First-principles data

- amorphous phase of InGaZnO4 (270 K/ps quench), O atom (bonded to 2 In and 1 Ga; 2.87 Å from the defect) at an O vacancy holding one H (charge +1; as H on metal; the missing O was bonded to 1 In, 1 Ga and 1 Zn; nearest metals Ga at 2.0 Å, In at 2.1 Å, Zn at 2.7 Å, In at 3.1 Å and Ga at 3.4 Å): r²SCAN (remark: not checked against measurements; a learned potential made the glass; without the cell's charged background, about 0.2 eV higher per unit of positive charge; with the core hole its sign may differ) initial-state O 1s binding-energy shift (relative to its element's mean in the defect-free film) 0.10 eV, initial-state O 1s binding-energy shift (relative to the same atom without the defect) 0.10 eV